the gas-phase protolysis Ir(CH2CHCHCH2)Cp + HCl → Ir(CH2CHCHCH2)Cl + CpH
functional: PBE0-D3(BJ)//ωB97X-D3(BJ)
remark: the same calculation in ωB97M-V missed its lab check on transition metals' reaction enthalpies
enthalpy of reaction at 298 K: 108.1 kJ/mol

SiH₂I₂ + BCl₃ → SiHClI₂ + BHCl₂ (gas-phase ligand exchange)
functional: ωB97M-V//ωB97X-D3(BJ)
remark: not checked against measurements
enthalpy of reaction at 298 K: -15.1 kJ/mol
Gibbs free energy of the products relative to the reactants at 100 °C and 1 bar: -20.4 kJ/mol
Gibbs free energy of the products relative to the reactants at 200 °C and 1 bar: -21.7 kJ/mol
Gibbs free energy of the products relative to the reactants at 300 °C and 1 bar: -22.9 kJ/mol
Gibbs free energy of the products relative to the reactants at 400 °C and 1 bar: -24.0 kJ/mol

B(CH₃)₃ + GeH₄ → BH(CH₃)₂ + GeH₃CH₃ (gas-phase ligand exchange)
functional: PW6B95-D3(BJ)//ωB97X-D3(BJ)
remark: not checked against measurements
enthalpy of reaction at 298 K: 23.8 kJ/mol

homogeneous gas-phase protolytic reaction between SiH₂Cl₂ and HBr producing SiHBrCl₂ and H₂
functional: PBE0-D3(BJ)//ωB97X-D3(BJ)
enthalpy of reaction at 298 K: -76.0 kJ/mol

vapor-phase conversion of Ta(CH₃)₃Cl₂ and SiCl₃ into Ta(CH₃)₃Cl and SiCl₄ by an abstraction mechanism
functional: PW6B95-D3(BJ)//ωB97X-D3(BJ)
remark: the same calculation in ωB97M-V missed its lab check on transition metals' reaction enthalpies; strong spin-orbit coupling is left out
enthalpy of reaction at 298 K: -25.1 kJ/mol

homogeneous gas-phase protolytic reaction between SiCl₃OCH₃ and CH₃OH producing SiCl₂(OCH₃)₂ and HCl
functional: CCSD(T)//ωB97X-D3(BJ)
enthalpy of reaction at 298 K: -30.4 kJ/mol

the gas-phase protolysis Ir(OH)2F4 + H2O → Ir(OH)3F3 + HF
functional: PBE0-D3(BJ)//ωB97X-D3(BJ)
remark: the same calculation in ωB97M-V missed its lab check on transition metals' reaction enthalpies; strong spin-orbit coupling is left out
enthalpy of reaction at 298 K: -24.4 kJ/mol

homogeneous gas-phase protolytic reaction between MoCl₂F₃ and HF producing MoClF₄ and HCl
functional: PW6B95-D3(BJ)//ωB97X-D3(BJ)
remark: the same calculation in ωB97M-V missed its lab check on transition metals' reaction enthalpies
enthalpy of reaction at 298 K: -3.5 kJ/mol

BCl₂CH₂CH₃ + Zn(C₂H₅)₂ → BCl(CH₂CH₃)₂ + Zn(C₂H₅)Cl (gas-phase ligand exchange)
functional: PBE0-D3(BJ)//ωB97X-D3(BJ)
remark: not checked against measurements
enthalpy of reaction at 298 K: -93.5 kJ/mol

gas-phase protolysis Sc(MeCp)3 + HI → Sc(MeCp)2I + MeCpH, MeCpH: 1-methylcyclopentadiene
functional: ωB97M-V//ωB97X-D3(BJ)
remark: this method missed its lab check on transition metals' reaction enthalpies
enthalpy of reaction at 298 K: -100.8 kJ/mol
Gibbs free energy of the products relative to the reactants at 100 °C and 1 bar: -119.0 kJ/mol
Gibbs free energy of the products relative to the reactants at 200 °C and 1 bar: -123.7 kJ/mol
Gibbs free energy of the products relative to the reactants at 300 °C and 1 bar: -128.2 kJ/mol
Gibbs free energy of the products relative to the reactants at 400 °C and 1 bar: -132.5 kJ/mol

gas-phase reaction HfCp2Cl2 + cyclo[CH2SiH2CH2SiH2] → Hf(CH2SiH2CH2SiH2(cyclo[CHCHCHCHCH]))CpCl2, second reactant: a molecular model of a carbosilane ring of two Si; surface modeled: a low-k organosilicate
functional: r²SCAN-D4//ωB97X-D3(BJ)
remark: not checked against measurements
enthalpy of reaction at 298 K: 38.6 kJ/mol

the gas-phase oxidative addition Pt(CH3)2(CO) + N2H4 → Pt(CH3)2(NH2)2(CO)
functional: PW6B95-D3(BJ)//ωB97X-D3(BJ)
remark: the same calculation in ωB97M-V missed its lab check on transition metals' reaction enthalpies
enthalpy of reaction at 298 K: -44.5 kJ/mol

gas-phase reaction of (η5-C5H5)Ni(NO) with N₂H₄ to form Ni(NH₂NH)(NO) and C5H6
functional: PBE0-D3(BJ)//ωB97X-D3(BJ)
remark: the same calculation in ωB97M-V missed its lab check on transition metals' reaction enthalpies; spin-contaminated
enthalpy of reaction at 298 K: 135.2 kJ/mol

protolytic cleavage of a ligand from Ga(C₂H₅)₃ by CH₃C(O)OH yielding Ga(CH₃C(O)O)(C₂H₅)₂ and C₂H₆ in the gas phase
functional: PW6B95-D3(BJ)//ωB97X-D3(BJ)
enthalpy of reaction at 298 K: -173.3 kJ/mol

gas-phase oxidative addition Ru(cod)(CO)2 + HCl → RuH(cod)Cl(CO)2, cod: 1,5-cyclooctadiene
functional: r²SCAN-D4//ωB97X-D3(BJ)
remark: the same calculation in ωB97M-V missed its lab check on transition metals' reaction enthalpies
enthalpy of reaction at 298 K: -129.1 kJ/mol

Rh(hfac)(CO)₂ + CH₃OH → RhH(CH₃O)(hfac)(CO)₂ (gas phase, oxidative addition), hfac: hexafluoroacetylacetonate
functional: PBE0-D3(BJ)//ωB97X-D3(BJ)
remark: the same calculation in ωB97M-V missed its lab check on transition metals' reaction enthalpies; a species has a lower, rearranged form
enthalpy of reaction at 298 K: 106.5 kJ/mol

gas-phase reaction Hf(CH3O)(MeCp)2(CH3) + cyclo[CH2SiH2CH2SiH2] → Hf(CH2SiH2CH2SiH2OCH3)(MeCp)2(CH3), second reactant: a molecular model of a carbosilane ring of two Si; surface modeled: a low-k organosilicate
functional: PW6B95-D3(BJ)//ωB97X-D3(BJ)
remark: not checked against measurements
enthalpy of reaction at 298 K: -42.8 kJ/mol

gas-phase reaction Mo(N(CH3)2)4 + SiH(NH2)3 → MoH(N(CH3)2)3 + Si(NH2)3(N(CH3)2), second reactant: a molecular model of a hydride on nitride; surface modeled: silicon nitride
functional: r²SCAN-D4//ωB97X-D3(BJ)
remark: not checked against measurements
enthalpy of reaction at 298 K: 3.3 kJ/mol

TaI₅ + GeH₄ → TaHI₄ + GeH₃I (gas-phase ligand exchange)
functional: PBE0-D3(BJ)//ωB97X-D3(BJ)
remark: not checked against measurements
enthalpy of reaction at 298 K: 21.5 kJ/mol

homogeneous gas-phase protolytic reaction between WCl₄F₂ and HF producing WCl₃F₃ and HCl
functional: CCSD(T)//ωB97X-D3(BJ)
remark: the same calculation in ωB97M-V missed its lab check on transition metals' reaction enthalpies
enthalpy of reaction at 298 K: -26.3 kJ/mol

vapor-phase conversion of B(CH₃)₃ and OH into B(CH₂)(CH₃)₂ and H₂O by an abstraction mechanism
functional: PW6B95-D3(BJ)//ωB97X-D3(BJ)
enthalpy of reaction at 298 K: -87.8 kJ/mol

homogeneous gas-phase protolytic reaction between Ti(CH₃)Cl₃ and N₂H₄ producing Ti(NH₂NH)(CH₃)Cl₂ and HCl
functional: r²SCAN-D4//ωB97X-D3(BJ)
remark: the same calculation in ωB97M-V missed its lab check on transition metals' reaction enthalpies
enthalpy of reaction at 298 K: 24.3 kJ/mol

the gas-phase oxygen transfer Rh(Me-amd)(CO)2 + N2O → RhO(Me-amd)(CO)2 + N2, Me-amd: N,N'-dimethylacetamidinate
functional: r²SCAN-D4//ωB97X-D3(BJ)
remark: the same calculation in ωB97M-V missed its lab check on transition metals' reaction enthalpies; a species has a lower, rearranged form
enthalpy of reaction at 298 K: 56.3 kJ/mol

the gas-phase abstraction TiI4 + GeH3 → TiI3 + GeH3I
functional: PBE0-D3(BJ)//ωB97X-D3(BJ)
remark: the same calculation in ωB97M-V missed its lab check on transition metals' reaction enthalpies
enthalpy of reaction at 298 K: -57.4 kJ/mol